Calculations on the H–O complex (H_i–O_S) in 2H-MoS2 in P6_3/mmc, #194 (2H structure, lattice parameters fixed at measured values, net charge +1) with r2SCAN (remark: such values missed their lab check, which had only other elements) yield an initial-state contribution to the Mo 3d XPS binding-energy shift from the pristine crystal, averaged over 3 atoms 2.5 Å from the defect centre of 0.67 eV, an initial-state contribution to the S 2p XPS binding-energy shift from the pristine crystal, averaged over 6 atoms 3.1 Å from the defect centre of 0.38 eV, a defect-induced change in the 2p binding energy of one sulfur atom 3.2 Å from the center of the defect (initial-state model, relative to the perfect crystal) of 0.42 eV, an initial-state contribution to the S 2p XPS binding-energy shift from the pristine crystal, averaged over 3 atoms 3.5 Å from the defect centre of 0.21 eV, a defect-induced change in the 3d binding energy of one molybdenum atom 4.0 Å from the center of the defect (initial-state model, relative to the perfect crystal) of 0.35 eV and an initial-state contribution to the S 2p XPS binding-energy shift from the pristine crystal, averaged over 5 atoms 4.5 Å from the defect centre of 0.43 eV.